Simulation summary

formula	symmetry	case	method	remark	result
rock-salt GaTe	Fm-3m	Au substituting for Ga, 1 in 16	HSE06	-	N(E) within ~0.4 eV of EF 0.327 states/eV per atom
Sr₂Cu₇AgAs₄	Cc	widely separated impurity pair	r2SCAN	-	minimum Ag–Ag separation 4.698 angstrom
Y₅RuCu₄	P4/mmm	(110) surface, t_film = 4.8 Å	r2SCAN	-	mean nearest-neighbour (NN) spacing 2.723 angstrom; vertical distance between the film's topmost and bottommost nuclei 2.596 angstrom; shortest interatomic distance 2.719 angstrom
Mg₃SSe₂	Cc	-	N12-SX	-	calculated minimum vertical band gap 4.108 eV
ordered In₀.₆Al₀.₄P	C2/m	(100) surface, t_film = 16.2 Å	r2SCAN	-	specific surface energy 0.8 J/m²
γ-lead tetragermanate	-	In dopant on a Ge site (site 3 of 3), sublattice concentration 1/8	LDA	doubtful	total magnetization of the cell 0.457 μ_B; largest on-site spin moment 0.089 μ_B
ordered Hf₀.₂₅Zr₀.₇₅Co	Pmmm	neutral Co on the Zr site (site 1 of 2), 32-atom simulation cell	r2SCAN	-	average outward movement of the atoms coordinating the defect site -0.005 angstrom; greatest distance moved by any host atom 0.130 angstrom
ScIn2Al3N6	Cm	Hg substituting for Al (site 2 of 3), 1 in 9	PET-OMat-S (machine-learned potential)	-	ΔE_sub 6.1 eV
CdMg₂S₂Se	Cm	-	WC	-	electron band mass 0.18 mₑ
NiSeS	R-3m	-	LDA	doubtful: it includes the strain energy of another functional's geometry	formation energy per atom -0.4 eV per atom
ordered NbSnS₃.₅Se₀.₅	P3m1	Ga dopant on a Nb site (next to 3 S and 3 Se), sublattice concentration 1/6	r²SCAN+D3(BJ)	-	ΔE_sub 1.9 eV
silver aluminum sulfide (AgAlS₂)	P3m1	-	HSE06	-	bulk modulus 82 GPa
LaYNiCu	Amm2	(110) surface, t_film = 8.5 Å	HSE06	doubtful: it includes the strain energy of another functional's geometry	specific surface energy 0.9 J/m²
Zr₅Ga₃O	P6₃/mcm	Pb dopant on a Zr site (17-fold site), sublattice concentration 1/20	r2SCAN	-	ΔE_sub 2.4 eV
MoRu₃	P6₃/mmc	-	SevenNet-l3i5 (machine-learned potential)	-	Hill shear modulus 74.19 GPa; polycrystalline Young's modulus (Hill) 205.9 GPa; C11 399.9 GPa; C12 260.5 GPa; C13 234.2 GPa; C33 487.0 GPa
Pd₂CuSn	Pmmm	Au dopant on a Pd site (site 3 of 5), 12.5% Au substitution	r2SCAN	-	N(E) within ~0.4 eV of EF 0.436 states/eV per atom